When the gas-phase dissociative ionization e⁻ + LaEt2(NH2) → LaEt(NH2) + C2H5⁺ + 2 e⁻ is calculated with PBE0-D3(BJ)//ωB97X-D3(BJ) (remark: not checked against measurements), the thermochemical threshold energy at 0 K is 10.63 eV.

We ran CCSD(T)//ωB97X-D3(BJ) on the gas-phase dissociative ionization e⁻ + PCl2(NEt2) → PCl(NEt2) + Cl⁺ + 2 e⁻ (remark: not checked against measurements) and found that its thermochemical threshold energy at 0 K is 16.38 eV.